DFT results

According to RPA@r2SCAN, HfZrIr3W (space group R3m) (remark: doubtful: the cell and its end members may not have kept one structure) has an energy of mixing from HfZrW4 and HfZrIr4 in the F-43m structure of -109.4 meV/atom.